Computed values

Mn4PtTi5 [P4/mmm] by r2SCAN → formation energy -0.33 eV/atom
La2Ga2Ge [C2/m] by r2SCAN → formation energy -0.79 eV/atom